[transition-state theory on optB88-vdW//r²SCAN+rVV10 (no better than guessing on published processes)] bare Ru(0001) versus methylated amorphous SiO2 (a model of SiOCH), with 2.8 Si-CH3 and 1.4 OH per nm², initial uptake of tricarbonyl(trimethylenemethane)ruthenium after the inhibitor benzaldehyde (100 Pa; a full layer wherever it stays), precursor at 10 Pa (remark: r2SCAN+rVV10 missed its lab check on sticking probabilities; first steps on ideal surfaces, not a film's selectivity; one patch of a glass that a learned potential made; the slab may have a lower form; this approach missed its lab check on selectivity; uptake on Ru(0001) may be too high; uptake on SiOCH is rough): base-10 logarithm of the uptake rate on Ru(0001) relative to SiOCH at 150 °C = -7.2